First-principles data

Calculations on Fe2AlSi (space group P4/mmm) with r²SCAN yield a CIE 1976 a* coordinate of -3.